DFT results

Formula & Symmetry & Method & Result \\
\hline
MnP-type rhodium germanide & - & DFT-r2SCAN & plasma frequency ω$_{p}$ 4.2 eV; square root of the mean-square Fermi velocity 0.47 ×10⁶ m/s; electron–phonon coupling-weighted log-average phonon energy ħω_log 11 meV; coupling-weighted RMS phonon energy 16 meV; λ⟨ω²⟩ 150 meV²; energy below which phonons contribute 50% of the EPC constant λ 10 meV \\
BaMg$_{6}$Ag$_{4}$ & P$\bar{6}$m2 & DFT-r2SCAN & plasma frequency ω$_{p}$ 4.6 eV; square root of the mean-square Fermi velocity 0.54 ×10⁶ m/s; D(E$_{F}$) including both spins 0.64 per eV per atom; electron-phonon coupling parameter λ$_{ep}$ 0.47; transport electron-phonon coupling constant 0.45; phonon energy at 50% of the integrated transport EPC strength λ$_{tr}$ 9.7 meV \\
Sc$_{4}$Sb$_{3}$Se & Cmmm & PBEsol+SOC & ħω_p,a 3.5 eV; Drude plasma frequency along b 3.6 eV; ħω_p,c 3.6 eV \\
Hf$_{2}$C & Fd$\bar{3}$m & DFT-r2SCAN & plasma frequency ω$_{p}$ 2.9 eV; square root of the mean-square Fermi velocity 0.38 ×10⁶ m/s; D(E$_{F}$) including both spins 0.35 per eV per atom; electron-phonon coupling parameter λ$_{ep}$ 0.18; transport electron-phonon coupling constant 0.25; phonon energy at 50% of the integrated transport EPC strength λ$_{tr}$ 17 meV \\